First-principles data

[r2SCAN+rVV10] NaCa₂Ta₃O₁₀ (space group I4̄m2): formation enthalpy = -3.2 eV atom⁻¹